step with initial state CH* and final state C* + H* on Ir (100)
functional: optB88-vdW//rev-vdW-DF2
remark: the same calculation in rev-vdW-DF2 missed its lab check
transition-state energy relative to the adsorbed reactant: 1.09 eV

elementary step Al(CH3CH(CH2)CH3)Cl* → Al(CH3CH(CH2)CH3)* + Cl* on Al-terminated D0_23 ZrAl3(110)
functional: optB88-vdW//rev-vdW-DF2
remark: the same calculation in rev-vdW-DF2 missed its lab check
transition-state energy relative to the adsorbed reactant: 0.13 eV

Ni(CH2CHCH2)2* → Ni(CH2CHCH2)(CH2CHCH)* + H* on Si-precovered Ni/Si-terminated NiSi(111) (2.6 Si/nm²), simulation cell of 1.16 nm² in the surface plane
functional: RPBE//rev-vdW-DF2
remark: the barrier may be too low, as DFT didn't follow the whole path
transition-state energy relative to the adsorbed reactant: 1.32 eV
saddle-point energy with respect to the gaseous reactant: 0.89 eV

dissociation of adsorbed Rh(CH2CHCH2)(CO)2 into adsorbed Rh(CH2CHCH)(CO)2 and H on H-precovered Rh(211) (11.2 H atoms per nm²), simulation cell of 1.07 nm² in the surface plane
functional: RPBE//rev-vdW-DF2
remark: the layer rearranges into a higher form than its reference, and a lower one may exist
transition-state energy relative to the adsorbed reactant: 0.60 eV
saddle-point energy with respect to the gaseous reactant: -0.52 eV

reaction CO* → C* + O* on Si-terminated ZrSi2(021) (axes c < a < b)
functional: RPBE//rev-vdW-DF2
transition-state energy relative to the adsorbed reactant: 1.22 eV
saddle-point energy with respect to the gaseous reactant: 0.52 eV

the reaction Mo((CH3)3CN)2Cl2* → Mo((CH3)3CN)Cl2* + (CH3)3CN* on Mo(110) precovered with 5.7 CH3 per nm², 1.75 nm² cell
functional: r²SCAN+rVV10//rev-vdW-DF2
remark: the same calculation in rev-vdW-DF2 missed its lab check on clean surfaces' barriers; a ligand has nearly left the adsorbed molecule; the barrier may be too high, as the path starts above the reactants' lowest state
transition-state energy relative to the adsorbed reactant: 0.89 eV

reaction Al(EtCp)Cl2* → AlCl2* + (EtCp)* on Al/Ru-terminated RuAl(110)
functional: RPBE//rev-vdW-DF2
remark: an adsorbate's ring lies on the surface, and has nearly left its metal
transition-state energy relative to the adsorbed reactant: 0.27 eV

surface reaction N2H4(ads) → 2 NH2(ads) on Ru(10-15) with 1.8 preadsorbed Cp ligands per nm², simulation cell of 1.69 nm² in the surface plane
functional: rev-vdW-DF2
remark: this method missed its lab check on clean surfaces' barriers
transition-state energy relative to the adsorbed reactant: 0.22 eV
reverse activation energy relative to the separately adsorbed products: 2.59 eV

reaction Ti(N(CH3)2)2Cl* → Ti(N(CH3)2)Cl* + N(CH3)2* on Si/Ti-terminated Ti5Si3(0001)
functional: r²SCAN+rVV10//rev-vdW-DF2
remark: the same calculation in rev-vdW-DF2 missed its lab check; run without spin, with rev-vdW-DF2's change with spin added; the program warned about an electronic state
transition-state energy relative to the adsorbed reactant: 0.64 eV

decomposition of adsorbed SiH4 to adsorbed SiH3 and adsorbed H on silicon-terminated C54 TiSi2(111) with 15.4 preadsorbed fluorine atoms per square nanometer, simulation cell of 1.36 nm² in the surface plane
functional: r²SCAN+rVV10//rev-vdW-DF2
remark: the same calculation in rev-vdW-DF2 missed its lab check on clean surfaces' barriers; the surface itself rearranges; the layer rearranges into a lower form than its reference; the layer has a lower arrangement that the search missed; counts from the reactant's rearranged layer; may include a further rebuilding of the surface; the barrier may be too low, as DFT didn't follow the whole path
transition-state energy relative to the adsorbed reactant: 1.31 eV

I scission step SiI2OC(CH3)(CHC(CH3)(O))* → SiIOC(CH3)(CHC(CH3)(O))* + I* on the Co/Si termination of CoSi2(110)
functional: rev-vdW-DF2
remark: this method missed its lab check
transition-state energy relative to the adsorbed reactant: 0.08 eV

reaction Al(CH3CH(CH2)CH3)3* → Al(CH3CH(CH2)CH3)2* + CH3CH(CH2)CH3* on Al-terminated θ-CuAl2(001) precovered with 7.1 Cl per nm², simulation cell of 1.83 nm² in the surface plane
functional: rev-vdW-DF2
remark: this method missed its lab check on clean surfaces' barriers; the surface itself rearranges; it may split as it lands; the layer rearranges into a higher form than its reference, and a lower one may exist
transition-state energy relative to the adsorbed reactant: 0.97 eV

reaction Ni(tmeda)(C2H4)Cl* → Ni(tmeda)Cl* + C2H4* on Ni(111), tmeda: tetramethylethylenediamine
functional: r²SCAN+rVV10//rev-vdW-DF2
remark: the same calculation in rev-vdW-DF2 missed its lab check; the path may rise further; only an estimate, as no saddle converged; further bonds break past the saddle
transition-state energy relative to the adsorbed reactant: 0.48 eV

reaction cyclo[C(CHCH2)CHCHCHCH]* → cyclo[C(CCH2)CHCHCHCH]* + H* on Ru/Si-terminated CsCl-type RuSi(110) precovered with 14.4 Si per nm², simulation cell of 0.97 nm² in the surface plane
functional: rev-vdW-DF2
remark: this method missed its lab check on clean surfaces' barriers; the surface itself rearranges; the layer rearranges into a higher form than its reference, and a lower one may exist; the barrier may be too high, as the path starts above the reactants' lowest state
transition-state energy relative to the adsorbed reactant: 1.65 eV

Al(CH3)F2* dissociation to AlF2* + CH3* on Ni2Al3(10-11)-Al
functional: rev-vdW-DF2
remark: this method missed its lab check
transition-state energy relative to the adsorbed reactant: 0.87 eV
saddle-point energy with respect to the gaseous reactant: -1.46 eV

reaction ScCp2Cl* → ScCp2* + Cl* on Al/Sc-terminated Al3Sc(111) precovered with 10.3 H per nm², simulation cell of 2.03 nm² in the surface plane
functional: optB88-vdW//rev-vdW-DF2
remark: the same calculation in rev-vdW-DF2 missed its lab check on clean surfaces' barriers
transition-state energy relative to the adsorbed reactant: 0.57 eV
coverage-induced shift of the transition-state energy from its clean-surface value, both relative to the gas phase: 0.43 eV

cyclo[CH2CH2CHCHCH2CHCHCH](ads) → cyclo[CH2CH2CHCHCHCHCHCH](ads) + H(ads) on Al/Cu-terminated CuAl(001) (η2 phase, axes b < c < a)
functional: RPBE//rev-vdW-DF2
transition-state energy relative to the adsorbed reactant: 0.89 eV

the reaction Al(C2H5)3* → Al(C2H5)2* + C2H5* on Al-terminated Al3Ta(110) precovered with 17.2 Al per nm², 1.4 nm² cell
functional: optB88-vdW//rev-vdW-DF2
remark: the same calculation in rev-vdW-DF2 missed its lab check on clean surfaces' barriers; the surface itself rearranges
transition-state energy relative to the adsorbed reactant: 0.16 eV
saddle-point energy with respect to the gaseous reactant: -0.91 eV

reaction Co(iPr-amd)2* → Co(CH3CH(CH3)NC(CH3)NC(CH3)CH3)(iPr-amd)* + H* on Co/Si-terminated CoSi(100) precovered with 5.1 Cl per nm², 1.56 nm² cell, iPr-amd: N,N'-diisopropylacetamidinate
functional: optB88-vdW//rev-vdW-DF2
remark: the same calculation in rev-vdW-DF2 missed its lab check on clean surfaces' barriers; includes a transfer of charge that depends on the cell, and is probably overstated
transition-state energy relative to the adsorbed reactant: 0.95 eV

the reaction SiBr2Cl2* → SiBrCl2* + Br* on Mo/Si-terminated tetragonal MoSi2(110)
functional: RPBE//rev-vdW-DF2
remark: the saddle has no imaginary mode on a rigid slab; the barrier may be too low, as DFT didn't follow the whole path
transition-state energy relative to the adsorbed reactant: 0.24 eV
saddle-point energy with respect to the gaseous reactant: -0.52 eV

reaction AlH2(dmap)* → AlH(dmap)* + H* on Al-terminated NiAl(100), dmap: 1-dimethylamino-2-propoxide
functional: r²SCAN+rVV10//rev-vdW-DF2
remark: the same calculation in rev-vdW-DF2 missed its lab check
transition-state energy relative to the adsorbed reactant: 0.63 eV
saddle-point energy with respect to the gaseous reactant: -3.04 eV

SiF(CH3)2* → Si(CH3)2* + F* on Pt(111)
functional: rev-vdW-DF2
remark: this method missed its lab check
transition-state energy relative to the adsorbed reactant: 1.53 eV

reaction SiH2Cl2* → SiH2Cl* + Cl* on Ni-terminated δ-Ni2Si(100) (axes b < a < c) precovered with 2.9 CH2CHCH2 per nm², simulation cell of 1.05 nm² in the surface plane
functional: optB88-vdW//rev-vdW-DF2
remark: the same calculation in rev-vdW-DF2 missed its lab check on clean surfaces' barriers; the layer rearranges into a higher form than its reference, and a lower one may exist
transition-state energy relative to the adsorbed reactant: 0.99 eV
reverse activation energy relative to the separately adsorbed products: 1.22 eV
saddle-point energy with respect to the gaseous reactant: -0.21 eV
coverage-induced shift of the transition-state energy from its clean-surface value, both relative to the gas phase: 0.91 eV

the reaction Si2Cl6* → SiCl2SiCl3* + Cl* on Si-terminated PtSi(011) (axes b < a < c) precovered with 17.7 Pt per nm², 1.58 nm² cell
functional: r²SCAN+rVV10//rev-vdW-DF2
remark: the same calculation in rev-vdW-DF2 missed its lab check on clean surfaces' barriers
transition-state energy relative to the adsorbed reactant: 0.20 eV
saddle-point energy with respect to the gaseous reactant: -0.83 eV